First-principles data

amorphous InGaZnO4, O atom (neighbours Ga at 1.87 Å (which has 4 O), Zn at 2.07 Å (2 O), In at 2.16 Å (5 O), Zn at 2.17 Å (4 O); 3.56 Å from the defect) at an O vacancy holding one H (charge -1; as H on metal; the missing O was bonded to 1 Ga and 2 Zn; nearest metals Zn at 1.9 Å, Ga at 2.0 Å, Zn at 2.1 Å, Ga at 2.6 Å and Zn at 2.9 Å) / LAK ΔSCF on r²SCAN geometries (remark: not checked against measurements; a learned potential made the glass; metals trap two of the electrons, and in HSE06 such forms are almost never as stable as charge +1; includes a lasting rearrangement of the glass; without the cell's charged background, about 0.2 eV higher per unit of positive charge) / core-level O 1s binding-energy shift (relative to its element's mean in the defect-free film): 0.41 eV